| crystal | system | theory | remark | stable defect charge at E_F − E_V = 0, with E_V that of a-InGaZn4O7 [e] | equilibrium charge state at E_F = E_C in a-InGaZn4O7 [e] |
|---|---|---|---|---|---|
| In on Hf's site near the interface of amorphous HfO2 on amorphous InGaZn4O7 | 0.6 Å into the amorphous HfO2 from interface 2, at a site bonded to 7 O | HISS | one site in one model; shallow levels aren't counted | 1 | -1 |
| nitrogen substituting for oxygen near the interface of amorphous Al2O3 on amorphous InGaZn4O7 | 0.3 angstroms inside the Al2O3 (amorphous) from interface 1 | r2SCAN meta-GGA | one site in one model; shallow levels aren't counted; includes a wider rearrangement of the stack; a charge that is stable in HSE06 wasn't tried in r2SCAN | 1 | -1 |